HSE12s run on V₂MnO₄ in No. 141, Pb substituting for vanadium, 1 out of 8 (remark: not the ground state) finished: net spin moment of the cell = 33 μB, largest spin moment on one atom = 4.329 μB
DFT (PBEsol) run on kotulskite (PdTe) in No. 194, Se substituting for Te, 1 out of 16 finished: density of states within about 0.4 eV of the Fermi level = 0.497 states/eV per atom
DFT (PBEsol) run on MgSiPAs in Cc, (010) surface, 8.3 Å film finished: calculated band gap = 0.88 eV
HISS+SOC run on ordered Cd₀.₈Hg₀.₂S₀.₈Se₀.₂(11-20) surface in No. 160, 4.2 Å thick film finished: electron affinity = 3.57 eV
r2SCAN meta-GGA run on Ga₂AgNb in No. 123, Zn substituting for Ga, 1 out of 16 finished: density of states within about 0.4 eV of the Fermi level = 0.288 states/eV per atom
r2SCAN meta-GGA run on MoVSe4 in Pm, sheet, 1 layer finished: density of states within about 0.2 eV of the Fermi level = 0.592 states/eV per atom
r2SCAN meta-GGA run on MoZrGe in No. 62 finished: density of states within about 0.4 eV of the Fermi level = 0.441 states/eV per atom
r2SCAN meta-GGA run on ordered Ga₀.₆Al₀.₄As₀.₆Sb₀.₄ in No. 44, neutral vacancy on the Al sublattice (next to 2 As and 2 Sb), 30-atom host supercell finished: mean outward shift of the defect site's first shell of neighbours = -0.260 Å, largest shift of a host atom = 0.462 Å
rVV10 run on LaBrI2 in Cmcm, sheet, 2 layers finished: electron affinity = 4.06 eV
vdW-DF-cx run on B4P3As in P3m1 finished: calculated widest gap near the Fermi level = 1.009 eV, calculated gap between filled and empty levels = 1.009 eV
DFT (PBEsol) run on Sn₂InAg(110) surface in No. 123, 7.0 Å thick film finished: density of states within about 0.2 eV of the Fermi level = 0.382 states/eV per atom
DFT-LDA run on CaMgGa3 in I-4m2 (remark: doubtful: it includes the strain energy of another functional's geometry) finished: formation energy = -0.41 eV per atom
HSEsol run on WTl₂Cl₄Br₂(110) surface in No. 12, 11.4 Å thick film (remark: doubtful) finished: calculated smallest direct gap = 0.564 eV
r²SCAN+D3(BJ) run on HfZrS2Te2 in Cm, sheet, 1 layer finished: calculated smallest direct gap = 0.482 eV
HSE06 hybrid DFT run on Ca₃STe₂ in No. 194, neutral vacancy on the S sublattice, 36-atom host supercell finished: mean outward shift of the defect site's first shell of neighbours = 0.071 Å, largest shift of a host atom = 0.074 Å
r²SCAN+D3(BJ)+SOC run on YGa2Sb in P4/mmm, neutral Y vacancy, 32-atom cell, from the pure elements (remark: doubtful: it includes the strain energy of another functional's geometry) finished: formation energy = 2.89 eV